Computed values

[r²SCAN-D4//ωB97X-D3(BJ)] gas-phase dissociative electron attachment e⁻ + ZrCl3(NHMe) → ZrCl2(NHMe) + Cl⁻ (remark: not checked against measurements): thermochemical onset at 0 K = 1.44 eV
[PBEsol ΔSCF on r²SCAN+rVV10 geometries] clean (-111)-oriented monoclinic HfO2 surface, surface Hf atom (bonded to 6 O, and to O of the adsorbate; 1.3 Å below the adsorbate-free surface's top heavy atom; one of 2 alike) beside intact adsorbed HCOOH, surface concentration Γ = 0.76 nm⁻² (remark: its lab check passed, but had no case like this; at best metastable, as a reacted form is lower; less sure for a transition metal in a compound): binding energy offset of the hafnium 4f7/2 photoemission peak from the substrate's own peak = 0.05 eV
[ωB97M-V//ωB97X-D3(BJ)] gaseous AlH(OH)2, name: hydridodihydroxoaluminium: O(2p) character of the hole left by vertical ionisation = 68 %, H(1s) character of the hole left by vertical ionisation = 23 %, root-mean-square orbital radius r_rms of the electron removed by vertical ionization = 1.8 angstrom
[r²SCAN+rVV10] clean Si(001)-2×1, band of the P-H stretch of PH2 bonded to Si (2 modes per cell) at the reacting site after the step PH3(g) → PH2* + H* (at the two atoms of one dimer (bare Si and bare Si)), 2.4 nm² cell (remark: the product may have lower forms): intensity-weighted average harmonic wavenumber = 2355 cm^-1, anharmonic frequency (Morse estimate) = 2262 cm^-1, harmonic band position after H → D exchange = 1692 cm^-1
[ωB97M-V/SMD//B3LYP-D4 with 12 explicit outer waters] complexation reaction [Ge(C6H4O2)(OH)2(H2O)] + C6H6O2 ⇌ [Ge(C6H4O2)2(H2O)2] + H2O in aqueous medium, ligand, in any protonation state: catecholate (remark: not checked against measurements, and ωB97M-V/SMD's mean absolute error on binding constants is 1.8 log units): common logarithm of the reaction equilibrium constant at 25 °C = 6.2, ΔG°_rxn(25 °C) = -35.3 kJ/mol
[HSE] V_O near the Al2O3/In0.5Ga0.5As(001) interface (As-terminated In0.5Ga0.5As), 1.8 Å into the amorphous Al2O3 from interface 1, the upper As-terminated (001) face of In0.5Ga0.5As against Al2O3, total charge +1, reaction: H in the O vacancy → the vacancy + H on a nearby anion (remark: one path at one site in one model; an end point may not be fully relaxed; may include a change elsewhere in the stack; more than one step, with one saddle converged; the path dips below its end; not checked against measurements): reverse barrier = 0.64 eV
[r²SCAN on HSE06 geometries] magnesium oxide (Fm-3m), O-site N (N_{O}), charge +2, spin 1/2, about C2v symmetry, nucleus: O with 1 N at 1.46 Å and 4 Mg at 1.98 to 2.29 Å, 1.46 Å from the atom with the most spin (remark: this charge is never the stable one): ¹⁷O quadrupolar coupling constant C_Q = -13.6 MHz, Voronoi spin population of the atom = 0.124 electrons
[scalar-relativistic MP2] isolated neutral C–Ru diatomic system, lowest electronic state found, relative to the separated-atom limit (remark: not checked against measurements; far from CCSD(T), as second order isn't enough): two-body interaction energy at 1.3 Å separation = -3.768 eV, two-body interaction energy at 1.4 Å separation = -6.523 eV
[rev-vdW-DF2//r²SCAN+rVV10] clean TiN(100), reaction Mo(cht)(CO)3 → C10H7MoO3* + H* (by C-H scission, on the surface's metal atoms; Mo(cht)(CO)3 = tricarbonyl(cycloheptatriene)molybdenum) at a full inhibitor layer of butylphosphonic acid (bound by BuPO3H2 → PC4H10O3* + ½ H2; 5.6 per nm²), less one molecule per cell,, 1.78 nm² surface unit cell (remark: not checked against measurements; from a constrained structure, not a true saddle): E_TS − E(separated reactants) = 4.16 eV, transition-state energy difference between the inhibited and uninhibited surfaces (inhibited − uninhibited, each at its best site) = 4.32 eV
[PBEsol ΔSCF on r²SCAN+rVV10 geometries] amorphous SiO2 with 4.1 OH per nm², F atom (in a molecule with no bond to the surface; bonded to H; accepting an H bond from O, donating an H bond to O) of intact adsorbed HF, coverage 0.69 per nm² (remark: not checked against measurements; one small patch, and a learned potential made the glass; the surface is metastable, as it has a lower form): F 1s binding energy shift relative to F bonded to H in gas-phase HF = -1.74 eV
[ωB97M-V//ωB97X-D3(BJ)] gas-phase dissociation P(vinyl) → P + C2H3 (remark: not checked against measurements): energy required to break the bond at T = 0 K = 3.76 eV
[HSE] Se-substitutional Cl in freestanding ML 1T-HfSe2 (remark: depends on the cell's size; not checked against measurements): defect formation energy in the neutral charge state, with chemical potentials set by Cl2 gas and solid Se = -0.13 eV
[ωB97M-V//ωB97X-D3(BJ)] electron-impact cracking of IrClBr3 gas to IrBr3⁺ + Cl + 2e⁻ (remark: not checked against measurements; a ground state's spin is unsure): thermochemical onset at 0 K = 11.49 eV
[GGA-PBEsol] Si substituting for Sc at the Σ11 (113)[1-10] symmetric tilt grain boundary in L12 Al3Sc, one solute atom per 1.11 nm² (remark: not checked against measurements): Rice-Wang embrittlement energy per solute atom, signed negative for embrittlers and positive for cohesion enhancers, solute at its lowest-energy site on either fracture surface = -0.11 eV
[DD-PBE0 on r²SCAN geometries] La interstitial in a-SiBCN with 8% H, q = +3, E_F = E_g/2 above the VBM, average of the lowest-energy sites of all cells (remark: not checked against measurements; the glass is a bond-switching model; the guest binds to a flaw of the glass in some cells; the glass settled further in some cells; this method may prefer other sites): solution energy referenced to the isolated La atom = -6.15 eV
[PBEsol at r²SCAN's lattice] IGZO (P2/m), H–Zn complex (H_{i}–Zn_{Ga}), row-type Ga/Zn arrangement, net charge: 0, defect symmetry: Cs: d(H–O) at the defect = 0.995 angstrom, H···O distance from the defect H atom to the nearest acceptor it points toward = 1.797 angstrom